Simulation summary

- CaAu4Zn (Cmcm, no. 63): r²SCAN L* 89, a* -1, yellowness (b*) 9, chroma in the CIE L*a*b* colour space 9